First-principles data

## Ru3W(110) (Pm-3m), terminated by WRu over 2 Ru
r²SCAN results
work function: 4.41 eV